First-principles data

We ran PBE+D3 on BaIn2 [P4/nmm] ([110] axis strained uniaxially by -1.5%) (remark: doubtful: the k-mesh, or the interpolation on it, may be too coarse) and found that its uniaxial normal stress (compression negative) is -0.287 GPa. When BiCuSeO [P4/nmm] (+1.6% uniaxial strain along [100]) is calculated with PBE (remark: doubtful), the uniaxial normal stress (compression negative) is 1.465 GPa.